Computed values

According to r²SCAN+rVV10//rev-vdW-DF2, CH3CH(CH3)OH* → CH3C(CH3)OH* + H* on acac-precovered Ir(111) (3.1 acac/nm²) (1.61 nm² cell, acac: acetylacetonate) (remark: the same calculation in rev-vdW-DF2 missed its lab check on clean surfaces' barriers; the layer has a lower arrangement that the search missed; the layer rearranges into a higher form than its reference, and a lower one may exist; the search may have missed a lower arrangement of the layer; a lower path, on which other bonds change too, may exist; the barrier may be too low, as DFT didn't follow the whole path) has an activation energy from the adsorbed reactant of 2.00 eV and a transition-state energy relative to the gas-phase reactant of 1.20 eV.
According to optB88-vdW//rev-vdW-DF2, RuF5(ads) → RuF4(ads) + F(ads) on Ru(0001) at an O precoverage of 9.8 nm⁻² (1.02 nm² cell) (remark: the same calculation in rev-vdW-DF2 missed its lab check on clean surfaces' barriers) has an activation energy from the adsorbed reactant of 0.99 eV and a transition-state energy relative to the gas-phase reactant of -1.30 eV.
According to optB88-vdW//rev-vdW-DF2, CHCHCCHCHCHCCH* → CHCCHCHCHCCH* + CH* on Rh(100) (remark: the same calculation in rev-vdW-DF2 missed its lab check) has an activation energy from the adsorbed reactant of 1.27 eV.
At the rev-vdW-DF2 level, MoBr4(ads) → MoBr3(ads) + Br(ads) on Mo(110) at an Al precoverage of 14.3 nm⁻² (1.12 nm² cell) (remark: this method missed its lab check on clean surfaces' barriers; it may split as it lands) shows an activation energy from the adsorbed reactant of 0.19 eV.